First-principles data

| Formula | Case | Functional | Remark | Result |
|---|---|---|---|---|
| amorphous AgPTeSe (atomic ratio Ag:P:Te:Se = 13:9:73:5) | - | r²SCAN+rVV10 | a learned potential made the glass; this method failed its lab check; its conductivities tend to be low | thermal conductivity at 100 K from Allen-Feldman theory 0.150 W/(m K); thermal conductivity at 150 K from Allen-Feldman theory 0.155 W/(m K); thermal conductivity at 200 K from Allen-Feldman theory 0.157 W/(m K); thermal conductivity at 250 K from Allen-Feldman theory 0.158 W/(m K); thermal conductivity at 400 K from Allen-Feldman theory 0.159 W/(m K); thermal conductivity at 500 K from Allen-Feldman theory 0.159 W/(m K) |
| amorphous Hf27.6Al6.9O65.5 | - | r²SCAN+rVV10 | a learned potential made the glass; this method failed its lab check; its conductivities tend to be low | thermal conductivity at 600 K from Allen-Feldman theory 1.02 W/(m K) |
| amorphous Hf29.6Mg3.5La1.7O65.2 | - | r²SCAN+rVV10 | a learned potential made the glass | high-frequency dielectric constant ε∞ 4.29; ε(0) 20.8 |
| amorphous Ta2O5 | point defect Bi_Ta, averaged over sites, EF = E_VBM, chemical potentials from rhombohedral Bi and bcc Ta | r2SCAN | the same calculation in HSE06 failed its lab check; a learned potential made the glass | defect formation energy (q = +1) 7.48 eV; defect formation energy (q = 0) 8.26 eV; defect formation energy (q = -1) 9.59 eV; defect formation energy (q = -2) 10.26 eV; defect formation energy (q = -3) 14.24 eV |